crystal	symmetry	case	functional	result
BZBP	Pmn21, no. 31	(111)-oriented surface	r2SCAN	surface energy γ 0.87 J m-2
Pr2Co2I	P63/mmc, no. 194	-	r2SCAN	bulk modulus K 55 GPa